Computed values

adsorbed acetylacetonato complex Rh(C<sub>2</sub>H<sub>4</sub>)<sub>2</sub>(acac) on Rh(211), acac: acetylacetonate
functional: rev-vdW-DF2
d<sub>min</sub>(Rh_ads-Rh_surf): 2.72 Å
shortest adsorbate-to-substrate C–Rh bond distance: 2.19 Å
shortest adsorbate-to-substrate H–Rh bond distance: 1.84 Å
shortest adsorbate-to-substrate O–Rh bond distance: 2.07 Å
longest rhodium-carbon bond length in the adsorbate: 2.19 Å
r<sub>max</sub>(C–C), adsorbate-internal bonds: 1.51 Å